diffusion of the pair of substitutional Ni and a vacancy on Si sites along the (114)[1-10] symmetric tilt grain boundary in C11b WSi2 by DFT (PBEsol) (remark: not checked against measurements) -> energy barrier to migration along [1-10] 1.84 eV, energy barrier to migration along [22-1] 4.30 eV, excess migration barrier over bulk for the easiest direction 1.29 eV
reaction Ti(N(CH3)2)3(Cp)* → Ti(CH3NCH2)(N(CH3)2)2(Cp)* + H* on N/Ti-terminated TiN(100) by harmonic transition-state theory on RPBE//rev-vdW-DF2 (remark: the barrier may be too low, as DFT didn't follow the whole path) -> log10(k_rev/s⁻¹) at 300 °C, per site at unit coverages 2.9, log10 of the reaction probability per gas-surface collision at 300 °C -34.1
Zn-doped polar orthorhombic Hf0.5Zr0.5O2 (Pca2₁) with Zn on 3.12% of cation sites and charge-compensating vacancies on 1.56% of O sites, (001) layer under equibiaxial strain of -2%, one Zr16Hf15ZnO63 special quasi-random cell, domain-wall-free switching with interchange of spacer and polar sublayers by r2SCAN+rVV10 (remark: not checked against measurements) -> polarisation switching barrier 65.2 meV per formula unit, relative energy of the reversed state (initial state = 0, dopants not redistributed) 24.1 meV per formula unit, ferroelectric polarization Ps along c, half of the total reversal 2P_s 57.0 μC/cm²
β-Ga2O3 (C2/m), O_i, μ_tot(q = +1) = 1 μB, μ_tot(q = 0) = 0 μB by DD-r2SCAN -> offset ΔQ of the potential energy curve minima for charge states +1 and 0 3.25 amu^½ Å, maximum ionic displacement between the +1 and 0 charge states 0.35 angstrom
gaseous MnEt(CO)4⁺, doublet, cation of: tetracarbonyl(ethyl)manganese by ωB97X-D3(BJ) -> zero-point vibrational energy 2.696 eV
amorphous 1:3:2 indium-gallium-zinc oxide, O atom (bonded to 2 In and 2 Zn; 2.60 Å from the defect) at interstitial H (charge +1; as a hydroxyl; nearest metals Ga at 2.4 Å, In at 2.5 Å, In at 2.5 Å, Zn at 2.7 Å and Ga at 2.9 Å) by LAK on r2SCAN geometries (remark: such values missed their lab check; a learned potential made the glass) -> ¹⁷O quadrupole coupling C_Q (eQV_zz/h) 2.02 MHz
nitrogen dangling bond with three Ga neighbours plus an added H atom, near the interface of Si3N4 grown on the polar faces of GaN, interface 2 (Si3N4 on N-polar GaN(000-1)), 1.0 Å into the GaN by hybrid DFT (HSE06) (remark: one site in one model; a lower structure may be missing; not checked against measurements) -> ΔE_rxn for passivation at EF = (EC + EV)/2 of GaN (molecular H2 reservoir, negative = exothermic) -2.25 eV
hydroxylated α-Al2O3(1-102), with 4.1 terminal OH and 4.1 bridging OH per nm², recoil ejection of Al(OH) from the surface, 20.88 eV of recoil energy imparted along the outward normal to the entire Al(OH) moiety, attached via 5 Al–O bonds with its Al lying 2.26 Å beneath the topmost atom, 1.22 nm² simulation cell, 0 K, single run by r2SCAN molecular dynamics -> magnetic moment summed over the atomic spheres of the Al(OH) at 53.32 fs 0.30 μB, magnetic moment summed over the atomic spheres of the Al(OH) at 65.32 fs 0.28 μB, magnetic moment summed over the atomic spheres of the Al(OH) at 80.32 fs 0.22 μB, magnetic moment summed over the atomic spheres of the Al(OH) at 95.32 fs 0.16 μB
Ge4SeS3 (P-1), F_i, alloy with ordered site occupancies by r2SCAN+rVV10 with HSE06 band edges (remark: a lower state may be missing) -> (+1/−1) charge transition level above the VBM 0.89 eV, (+1/−1) charge transition level below the CBM 0.72 eV
bare Au(111), ordered monolayer of the sulfonic acid C18H38O3S (R-SO3H → RSO3* + ½ H2, R = octadecyl), 3.43 molecules per nm², 1 per cell by optB88-vdW on rev-vdW-DF2 geometries (remark: not checked against measurements; noisy by about 0.05 eV; without the herringbone reconstruction) -> work function of the surface without the monolayer 5.46 eV
adsorbate-free Ru(0001), C atom (bonded to H and 2 C, and to Ru of the surface; one of 4 alike) of intact adsorbed HfCp2Cl2, adsorbate coverage of 0.99 per nm² by r2SCAN ΔSCF on r2SCAN+rVV10 geometries (remark: not checked against measurements; partly dissociated, with a bond stretched by over 18%) -> core-level C 1s binding-energy shift (relative to C bonded to H, 2 C and Hf in gaseous HfCp2Cl2, after adding the adsorbate-free surface's work function) -1.31 eV, initial-state part of the C 1s shift (relative to C bonded to H, 2 C and Hf in gaseous HfCp2Cl2, after adding the adsorbate-free surface's work function) 1.21 eV, final-state (screening) part of the C 1s shift (relative to C bonded to H, 2 C and Hf in gaseous HfCp2Cl2, after adding the adsorbate-free surface's work function) -2.52 eV
w-AlN, Au_Al, charge +2, spin 1, about C3v symmetry, nucleus: Al with 4 N at 1.86 to 1.89 Å, 1.89 Å from the atom with the most spin, mean of 6 alike by r2SCAN on HSE06 geometries -> quadrupole coupling constant CQ(²⁷Al) 4.56 MHz, local spin population from Voronoi analysis 0.006 electrons
RuAl(110)/FE-Hf0.5Zr0.5O2(001) (Pca2_1)/RuAl(110) junction at zero bias (short circuit), 8 cation planes thick, ordered alloy, CsCl-type RuAl strained to fit the film, abrupt single-domain model, polarization counted from cubic fluorite, with 1/2 O added and 1/2 H added for each outermost cation at its top interface by r2SCAN+rVV10 (remark: not checked against measurements) -> ΔΦBn (mean of top and bottom interfaces, up minus down polarization) 0.07 eV, energy difference between the two polarisation directions (upward minus downward) -0.19 J m-2, V_top for equally stable P↑ and P↓ states (first order) 0.17 V
low-cristobalite SiO2 (101) facet terminated by single silanols at 4.9/nm², O atom (in C9H22O4V; bonded to H and V; accepting 2 H bonds from O, donating an H bond to O) of the adsorbed product of the step O-H* + VO(OiPr)3 → O-V(OH)(OiPr)3*, adsorbate coverage of 0.61 per nm² by PBEsol ΔSCF on r2SCAN+rVV10 geometries (remark: its lab check passed, but had no case like this; the product may have lower forms) -> O 1s BE (vs. E_vac of the adsorbate-free surface, one-point calibration to experiment) 537.11 eV, ΔEB(O 1s) relative to the substrate line -0.83 eV
amorphous In-Ga-Zn oxide (In:Ga:Zn = 1:3:6), O atom (bonded to 4 Zn; 3.17 Å from the defect) at interstitial H (charge -1; as a hydroxyl; nearest metals Zn at 2.2 Å, Zn at 2.4 Å, Ga at 2.4 Å, Zn at 2.7 Å and Zn at 2.8 Å) by LAK on r2SCAN geometries (remark: such values missed their lab check; a learned potential made the glass; metals trap two of the electrons, and in HSE06 such forms are almost never as stable as charge +1; includes a lasting rearrangement of the glass) -> ¹⁷O quadrupole coupling C_Q (eQV_zz/h) -1.97 MHz
monoclinic HfO2 (P21/c), (Sc_Hf + v_O) complex, 4-fold Hf-coordinated O site, mean distance 2.20 Å, total magnetic moment 1 μB for q = 0 and 0 μB for q = -1, metastable configuration for q = 0 by DFT (r2SCAN) (remark: such barriers missed their lab check, and real ones can be far lower) -> classical electron capture barrier at charge 0 from the configuration coordinate diagram 0.05 eV, Marcus barrier for conduction-band electron capture by the 0 charge state 0.05 eV